## Nb-Rh-Co-Ni compound NbRhCo₂Ni₂ (space group Imm2)
DFT (r2SCAN) results
mean separation ⟨d⟩ between cobalt and its 6 closest neighbors: 2.338 Å